{"compound": "In-Ga-O in the amorphous phase (In:Ga at. ratio 3:1)", "system": "In atom (with a share of the trapped electrons; neighbours O at 2.09, 2.22, 2.27 and 2.29 Å; nearest metal In at 2.86 Å; 2.52 Å from the defect) at interstitial H (charge -1; as a hydroxyl; nearest metals In at 2.5 Å, In at 2.6 Å, In at 2.8 Å, In at 3.0 Å and In at 3.3 Å)", "method": "DFT-r2SCAN", "remark": "such values missed their lab check, which had only other elements; a learned potential made the glass; it may ionize in a larger cell; metals trap two of the electrons, and in HSE06 such forms are almost never as stable as charge +1", "¹¹⁵In nuclear quadrupole coupling constant (C_Q) [MHz]": -266, "EFG asymmetry parameter η": 0.57}
{"compound": "In-Zn-O in the amorphous phase (In:Zn at. ratio 2:1)", "system": "In atom (bonded to 5 O; 3.07 Å from the defect) at interstitial H (charge -1; as H on metal; nearest metals Zn at 1.6 Å, Zn at 1.8 Å, Zn at 2.9 Å, In at 2.9 Å and In at 3.1 Å)", "method": "LAK on r2SCAN geometries", "remark": "such values missed their lab check, which had only other elements; a learned potential made the glass; usually not the lowest form at this charge", "¹¹⁵In nuclear quadrupole coupling constant (C_Q) [MHz]": -237}